| compound | symmetry | system | theory | thermoelectric power from the band structure alone for 10¹⁹ electrons/cm³ at 300 K [uV/K] | m*_cond (10¹⁹ electrons/cm³, 300 K) [m_e] | electron Fermi-surface complexity factor (carrier density 10¹⁹ cm⁻³, T = 300 K) | maximum n-type power factor at 300 K (τ = 10 fs) [μW/(cm K²)] | maximum n-type power factor along the best axis at 300 K (τ = 10 fs) [μW/(cm K²)] | thermoelectric power factor (PF) anisotropy ratio, best/worst axis, with electron doping optimized for the best axis (T = 300 K) |
|---|---|---|---|---|---|---|---|---|---|
| BaAgTeCl | #129 | temperature: 300, bands: hse06, doping: 19 | Boltzmann transport at a constant relaxation time (r2SCAN's bands fitted to HSE06's, with spin-orbit coupling) | -185 | 0.35 | 1.2 | 2.9 | 3.8 | 3.1 |